First-principles data

Ag₄Si (Im3̄m); DFT-r2SCAN; calculated band-gap energy: 0.00 eV